Simulation summary

At the PBEsol ΔSCF on r²SCAN+rVV10 geometries level, an N atom (bonded to 2 H and N, and to Rh of the surface; one of 2 alike) of intact adsorbed N2H4 on bare (111)-oriented rhodium surface (coverage 1.01 per nm²) (remark: not checked against measurements) shows a core-level N 1s binding-energy shift (relative to N bonded to 2 H and N in gaseous N2H4, after adding the adsorbate-free surface's work function) of 0.39 eV.

At the r²SCAN on r²SCAN+rVV10 geometries level, a surface W atom (bonded to 10 W, and to 2 C and Ru of the adsorbate; level with the adsorbate-free surface's top heavy atom) beside reacted tricarbonyl(2,3-dimethylbutadiene)ruthenium (split into C8H10O2Ru (on W) and CO (on W)) on bare W(110) (coverage 0.88 per nm²) (remark: other products may be lower) shows a Bader charge of W (ground state) of 0.47 e and a Bader charge of W (with the core hole, counting its charge) of -0.13 e.

At the HSE06 at r²SCAN's lattice level, the O self-interstitial in monoclinic zirconia (charge +2, C1 symmetry, local vibrational mode: the only one) (remark: its lab check passed, but had no case like this; may lie within the host's longitudinal optical band) shows a harmonic wavenumber of 954 cm-1.

According to RPBE on rescaled r²SCAN geometries, the Cu-Cu pair (Cu on Al's site) in Al (aluminum) (space group Fm-3m) (108-site supercell, 4.01 Å apart, on lattice sites 3.99 Å apart, sharing 4 host neighbours) (remark: the same calculation in r2SCAN missed its lab check on indium's pairs in Cu and Ag; takes r2SCAN's k-mesh correction, which is too large for this functional; may not be converged with the k-mesh) has a binding energy (positive if they attract) of 0.030 eV.